- OsF3⁺ + O + 2e⁻ channel in electron ionization of gaseous OsOF3: B2GP-PLYP-D3(BJ)//ωB97X-D3(BJ) (remark: not checked against measurements) thermochemical reaction threshold ΔE(0 K) 15.24 eV
- the gas-phase dissociative electron attachment e⁻ + Si(NsBu2) → Si⁻ + NsBu2: r²SCAN-D4//ωB97X-D3(BJ) (remark: not checked against measurements) thermochemical reaction threshold ΔE(0 K) 2.13 eV
- the gas-phase dissociative ionization e⁻ + Pb(OH)2 → Pb(OH)⁺ + OH + 2 e⁻: r²SCAN-D4//ωB97X-D3(BJ) (remark: not checked against measurements) thermochemical reaction threshold ΔE(0 K) 10.43 eV
- the gas-phase ion-pair formation e⁻ + H2NCH2CH2NH2 → CH2NH2⁺ + CH2NH2⁻ + e⁻, parent molecule: ethylenediamine: PBE0-D3(BJ)//ωB97X-D3(BJ) (remark: not checked against measurements) thermochemical reaction threshold ΔE(0 K) 10.12 eV
- the gas-phase dissociative ionization e⁻ + C5Me5H → C10H15⁺ (SMILES [CH2]C1=C(C)C(C)C(C)=C1C) + H + 2 e⁻, parent molecule: pentamethylcyclopentadiene: PBE0-D3(BJ)//ωB97X-D3(BJ) thermochemical reaction threshold ΔE(0 K) 10.16 eV
- gas-phase dissociative ionization e⁻ + SnF4(thf) → SnF3(thf)⁺ + F + 2 e⁻, thf: tetrahydrofuran: B2GP-PLYP-D3(BJ)//ωB97X-D3(BJ) (remark: not checked against measurements) thermochemical reaction threshold ΔE(0 K) 12.12 eV
- the gas-phase dissociative ionization e⁻ + BHI → BH⁺ + I + 2 e⁻: CCSD(T)//ωB97X-D3(BJ) (remark: not checked against measurements) thermochemical reaction threshold ΔE(0 K) 12.44 eV
- electron-impact cracking of SbO2(OH) gas to SbO2⁺ + OH + 2e⁻: r²SCAN-D4//ωB97X-D3(BJ) (remark: not checked against measurements; a ground state's spin is unsure) thermochemical reaction threshold ΔE(0 K) 12.75 eV
- the gas-phase dissociative ionization e⁻ + IrFCl2 → IrCl2⁺ + F + 2 e⁻: B2GP-PLYP-D3(BJ)//ωB97X-D3(BJ) (remark: not checked against measurements) thermochemical reaction threshold ΔE(0 K) 13.07 eV
- gas-phase dissociative ionization e⁻ + InMe2(SMe) → InMe(SMe) + CH3⁺ + 2 e⁻: B2GP-PLYP-D3(BJ)//ωB97X-D3(BJ) (remark: not checked against measurements) thermochemical reaction threshold ΔE(0 K) 12.36 eV
- gas-phase dissociative electron attachment e⁻ + NHiPr → iPr + NH⁻, parent molecule: isopropylaminyl radical: CCSD(T)//ωB97X-D3(BJ) (remark: not checked against measurements) thermochemical reaction threshold ΔE(0 K) 2.97 eV
- gas-phase dissociative ionization e⁻ + TeMe(SMe) → Te(SMe)⁺ + CH3 + 2 e⁻: PBE0-D3(BJ)//ωB97X-D3(BJ) (remark: not checked against measurements; a ground state's spin is unsure) thermochemical reaction threshold ΔE(0 K) 10.25 eV
- SnF3⁺ + I + 2e⁻ channel in electron ionization of gaseous SnF3I: ωB97M-V//ωB97X-D3(BJ) (remark: not checked against measurements) thermochemical reaction threshold ΔE(0 K) 12.53 eV
- gas-phase dissociative ionization e⁻ + TaCl2(NMe2) → TaCl(NMe2) + Cl⁺ + 2 e⁻: ωB97M-V//ωB97X-D3(BJ) (remark: not checked against measurements; a ground state's spin is unsure; spin-contaminated) thermochemical reaction threshold ΔE(0 K) 17.82 eV
- gas-phase ion-pair formation e⁻ + Rh(allyl)(CO)2 → Rh(CO)2⁻ + allyl⁺ + e⁻: r²SCAN-D4//ωB97X-D3(BJ) (remark: not checked against measurements) thermochemical reaction threshold ΔE(0 K) 9.24 eV
- gas-phase dissociative electron attachment e⁻ + CF2=CFCH=CH2 → CF2CFCHCH⁻ + H, parent molecule: 1,1,2-trifluoro-1,3-butadiene: r²SCAN-D4//ωB97X-D3(BJ) (remark: not checked against measurements) thermochemical reaction threshold ΔE(0 K) 3.36 eV